## cleavage of the Si–O bond by aqueous H2F3⁻ in the Si(OSiH3)3-OSiH3 cluster model of SiO2, 3 additional explicit water molecules, 1 M etchant, associative mechanism
ωB97M-V/SMD//B3LYP-D4 results
remark: this method missed its lab check
relative Gibbs energy of the post-reaction complex (25 °C, separated reactants as zero): 33.4 kJ/mol

## Si–Si bond rupture in aqueous medium with OH⁻ as the etching species (silicon represented by the cluster SiH(SiH3)2–SiH3), 3 additional explicit water molecules, 1 M etchant, associative mechanism
ωB97M-V/SMD//B3LYP-D4 results
remark: this method missed its lab check
relative Gibbs energy of the post-reaction complex (25 °C, separated reactants as zero): -52.7 kJ/mol